Calculated properties

At the PBEsol on HSE06 geometries level, beryllium replacing hafnium (Be_Hf) in monoclinic HfO₂ (charge -1, spin 1/2, about C1 symmetry, nucleus: Hf with 7 O at 2.03 to 2.24 Å, 2.24 Å from the atom with the most spin) (remark: this charge is never the stable one; the isotropic part lacks core polarization) shows an isotropic hyperfine coupling constant of ¹⁷⁷Hf of -9.19 MHz and a ¹⁷⁷Hf anisotropic hyperfine parameter b (A∥ = a + 2b) of -0.47 MHz.